When Hf4SnPN2 (space group P-6m2) is calculated with r2SCAN, the Im ε_inter at ħω = 3 eV is 15 and the Im ε_inter at ħω = 5 eV is 8.5. When Mg2AuGe (space group P4/mmm) is calculated with r2SCAN, the average QTAIM charge of Mg is 1.60 e, the average QTAIM charge of Au is -1.85 e and the average QTAIM charge of Ge is -1.34 e.